Computed values

Within B2GP-PLYP-D3(BJ)//ωB97X-D3(BJ), gaseous Mo(NH3) (name: amminemolybdenum) (remark: not checked against measurements) is found to have a vertical detachment energy (VDE) of the anion as a loosely bound fragment complex of 0.74 eV.
Within PBE0-D3(BJ)//ωB97X-D3(BJ), gaseous Cu(MeCp)2 (name: bis(methylcyclopentadienyl)copper) (remark: not checked against measurements; the double hybrid and the other functionals disagree) is found to have a negative-ion vertical detachment energy of 2.51 eV.